First-principles data

CuLuSb2 (No. 129), r²SCAN geometry by r2SCAN + spin-orbit coupling => Sharvin conductance per unit area through the (001) plane 0.206 ×10¹⁵ S/m², Sharvin conductance per unit area through the (100) plane 0.463 ×10¹⁵ S/m², Sharvin conductance per unit area through the (110) plane 0.408 ×10¹⁵ S/m², Sharvin conductance per unit area through the (101) plane 0.434 ×10¹⁵ S/m², Sharvin conductance per unit area through the (111) plane 0.396 ×10¹⁵ S/m²
CuMg2 (No. 70), lattice parameters ordered a < b < c by RPBE (remark: not checked against measurements) => Sharvin conductance per unit area through the (111) plane 0.586 ×10¹⁵ S/m², ballistic conductance per area, mean over all planes 0.562 ×10¹⁵ S/m²
MnP-type TeZr, r2SCAN-optimized geometry with lattice parameters b < c < a by r²SCAN => Sharvin conductance per unit area through the (001) plane 0.147 ×10¹⁵ S/m², Sharvin conductance per unit area through the (100) plane 0.182 ×10¹⁵ S/m², Sharvin conductance per unit area through the (010) plane 0.203 ×10¹⁵ S/m², Sharvin conductance per unit area through the (110) plane 0.203 ×10¹⁵ S/m², Sharvin conductance per unit area through the (101) plane 0.162 ×10¹⁵ S/m², Sharvin conductance per unit area through the (011) plane 0.193 ×10¹⁵ S/m²
Cs4Au7Sn2 (R-3m), r2SCAN structure by r²SCAN => Sharvin conductance per unit area through the (0001) plane 0.192 ×10¹⁵ S/m², Sharvin conductance per unit area through the (10-10) plane 0.129 ×10¹⁵ S/m², Sharvin conductance per unit area through the (11-20) plane 0.125 ×10¹⁵ S/m², Sharvin conductance per unit area through the (10-11) plane 0.133 ×10¹⁵ S/m²
alpha-ThSi2-type LaSi2, r²SCAN geometry by HSE06 => Sharvin conductance per unit area through the (001) plane 0.460 ×10¹⁵ S/m², Sharvin conductance per unit area through the (100) plane 0.526 ×10¹⁵ S/m², Sharvin conductance per unit area through the (110) plane 0.538 ×10¹⁵ S/m², Sharvin conductance per unit area through the (101) plane 0.514 ×10¹⁵ S/m², Sharvin conductance per unit area through the (111) plane 0.534 ×10¹⁵ S/m²
Y3In5 (Cmcm), r2SCAN structure, axes b < a < c by PBEsol => Sharvin conductance per unit area through the (001) plane 0.341 ×10¹⁵ S/m², Sharvin conductance per unit area through the (100) plane 0.350 ×10¹⁵ S/m², Sharvin conductance per unit area through the (010) plane 0.265 ×10¹⁵ S/m², Sharvin conductance per unit area through the (110) plane 0.305 ×10¹⁵ S/m², Sharvin conductance per unit area through the (101) plane 0.336 ×10¹⁵ S/m², Sharvin conductance per unit area through the (011) plane 0.306 ×10¹⁵ S/m²
LiBi (P4/mmm), r2SCAN structure by LAK => Sharvin conductance per unit area through the (001) plane 0.434 ×10¹⁵ S/m², Sharvin conductance per unit area through the (100) plane 0.767 ×10¹⁵ S/m², Sharvin conductance per unit area through the (110) plane 0.867 ×10¹⁵ S/m², Sharvin conductance per unit area through the (101) plane 0.710 ×10¹⁵ S/m², Sharvin conductance per unit area through the (111) plane 0.834 ×10¹⁵ S/m²
CaAg2Ge2 (I4/mmm) by HSE06 (remark: not checked against measurements) => Sharvin conductance per unit area through the (001) plane 0.552 ×10¹⁵ S/m², Sharvin conductance per unit area through the (100) plane 0.421 ×10¹⁵ S/m², Sharvin conductance per unit area through the (110) plane 0.442 ×10¹⁵ S/m², Sharvin conductance per unit area through the (101) plane 0.449 ×10¹⁵ S/m², Sharvin conductance per unit area through the (111) plane 0.446 ×10¹⁵ S/m², ballistic conductance per area, mean over all planes 0.477 ×10¹⁵ S/m²
Nb (No. 229), r²SCAN geometry by PBEsol => Sharvin conductance per unit area through the (001) plane 1.95 ×10¹⁵ S/m², Sharvin conductance per unit area through the (110) plane 1.89 ×10¹⁵ S/m², Sharvin conductance per unit area through the (111) plane 1.89 ×10¹⁵ S/m²
GeNiY (No. 62), relaxed using the r2SCAN functional, b the shortest axis and c the longest by r²SCAN => Sharvin conductance per unit area through the (111) plane 0.521 ×10¹⁵ S/m²
S6SnTa3 (No. 193), r²SCAN geometry by r2SCAN + spin-orbit coupling => Sharvin conductance per unit area through the (0001) plane 0.0422 ×10¹⁵ S/m², Sharvin conductance per unit area through the (10-10) plane 0.243 ×10¹⁵ S/m², Sharvin conductance per unit area through the (11-20) plane 0.245 ×10¹⁵ S/m², Sharvin conductance per unit area through the (10-11) plane 0.230 ×10¹⁵ S/m²
InLaPd2 (No. 194), r²SCAN geometry by PBEsol => Sharvin conductance per unit area through the (0001) plane 0.363 ×10¹⁵ S/m², Sharvin conductance per unit area through the (10-10) plane 0.588 ×10¹⁵ S/m², Sharvin conductance per unit area through the (11-20) plane 0.577 ×10¹⁵ S/m², Sharvin conductance per unit area through the (10-11) plane 0.563 ×10¹⁵ S/m²